DFT results

Task: estimate the HSE06-D3(BJ)//r2SCAN+rVV10 with a ωB97M-V cluster correction result for the reaction GeCl2(g) → GeCl2* (addition to dangling bonds; the Ge atom bridges the two sites) at the two atoms of one dimer (bare Si and bare Si) on Si(001)-(2×1):H surface, apart from the reacting sites (surface cell area 2.36 nm²) (remark: not checked against measurements; one of the step's bonds has already formed).
Answer: ΔE_ads before reaction (negative if bound) -2.38 eV

Task: estimate the HSE06-D3(BJ)//r2SCAN+rVV10 result for the reaction O-Hf(NEtMe)3* + N2H4 → O-Hf(NEtMe)2(NHNH2)* + HNEtMe (co-reactant's ligand exchange; following O-H* + Hf(NEtMe)4 → O-Hf(NEtMe)3* + HNEtMe; the grafted Hf is bonded to one O and one OH of the surface) on α-cristobalite SiO2(101) with 4.9 single Si-OH groups per nm² (surface cell area 1.63 nm²) (remark: not checked against measurements).
Answer: ΔE_ads before reaction (negative if bound) -1.04 eV and reaction energy ΔE, separated reactants → separated products, at the most favorable site found -0.25 eV